1. methylated amorphous SiO2 (a model of SiOCH), with 2.8 Si-CH3 and 1.4 OH per nm², dicarbonyl(cyclopentadienyl)cobalt adsorbed on a full inhibitor layer of bis(dimethylamino)dimethylsilane (bound by SiMe2(NMe2)2 + H* → SiC4H12N* + C2H7N; 0.7 per nm²), 1.45 nm² cell: r2SCAN+rVV10 (remark: not checked against measurements; one patch of a glass that a learned potential made; the slab may have a lower form) molecular ΔE_ads (negative for binding) -0.56 eV